Compound & Symmetry & System & Theory & Remark & Surface energy [J m⁻²] \\
\hline
MgReO3 (magnesium rhenium oxide) & P-1 & (001) slab & DFT-r2SCAN & - & 1.1 \\
MgSc2ON2 & P21/m & (101) slab & DFT-r2SCAN & - & 1.1 \\
Sm2MoMn3Si4 (samarium molybdenum manganese silicide) & P-4m2 & (102) slab & DFT-r2SCAN & - & 1.7 \\
double perovskite Sr2ErRuO6 & - & (111) slab & DFT-r2SCAN & - & 1.3 \\
Mn3CoSi4 (manganese cobalt silicide) & R3 & (0001) slab & DFT-r2SCAN & - & 2.0 \\
TeO2F2 & I41md & (001) slab & DFT-r2SCAN & may be polar & 0.8 \\
Hg3AuSi2OF13 & P1 & (10-1) slab & DFT-r2SCAN & may be polar & 0.3 \\
intermetallic CsHgBi & Cmcm & (110) slab & DFT-r2SCAN & - & 0.1 \\
Ag2BeSiO4 & I-4 & (213) slab & DFT-r2SCAN & may be polar & 0.9 \\
Hf5TiN5 & C2/m & (201) surface & DFT-r2SCAN & - & 2.0 \\
LiBa3RuNb4O15 & Pmc21 & (010) surface & DFT-r2SCAN & - & 1.1 \\
La3MnN5 (lanthanum manganese nitride) & I4/mcm & (111) slab & DFT-r2SCAN & - & 1.2 \\
Ga4SnSb2Se & I-42m & (101) surface & r2SCAN+rVV10 & - & 0.7 \\
AgMn2AlTe4 (silver manganese aluminum telluride) & P-4m2 & (102) slab & r2SCAN+rVV10 & perhaps lowered by a distortion & 0.5 \\
Nb3Mn3ZnSi2 (niobium manganese zinc silicide) & P-6 & (11-21) slab & DFT-r2SCAN & - & 2.2 \\
Ni2Pd7Sb (nickel palladium antimonide) & C2/m & (11-2) slab & DFT-r2SCAN & - & 1.4 \\
Cd6BeNiCr16S32 & Cm & (010) slab & DFT-r2SCAN & may be polar & 0.9 \\
TcTe2O6 & P-421m & (100) slab & DFT-r2SCAN & - & 0.8 \\
NdTh2Sb3Te & Cc & (111) slab & r2SCAN+rVV10 & - & 1.1 \\
BaI2 & Fm-3m & (111) surface & DFT-r2SCAN & - & 0.1 \\
intermetallic YPtAuCd & F-43m & (311) slab & r2SCAN+rVV10 & - & 1.4 \\
Ti5Si (titanium silicide) & R32 & (02-21) slab & DFT-r2SCAN & - & 2.1 \\
CoNiB (cobalt nickel boride) & Pnma & (001) slab & DFT-r2SCAN & - & 2.5 \\
kesterite CZGS & I-4 & (100) slab & DFT-r2SCAN & - & 0.8 \\